DFT results

| crystal | symmetry | case | functional | remark | result |
|---|---|---|---|---|---|
| PbCa₂I₆ | P-31m, no. 162 | - | DFT (r2SCAN) | doubtful: it includes the strain energy of another functional's geometry | ΔE_f -1.67 eV/atom |
| TiIr | Pm-3m | at 4 GPa | DFT (LDA) | - | reflectivity R(λ = 589 nm) 46.54 %; n at 589 nm 3.889; imaginary refractive index (589 nm) 2.280; n at 193 nm 1.123; imaginary refractive index (193 nm) 2.544 |